## Ti₂BC (#11), (100) slab, 4.4 Å slab
r2SCAN+rVV10 results
density of states within about 0.2 eV of the Fermi level: 0.495 states/eV per atom

## rocksalt lead telluride (#225), arsenic incorporated on the tellurium sublattice, 1/16 substitution
DFT (PBEsol) results
remark: doubtful
substitution energy: 1.1 eV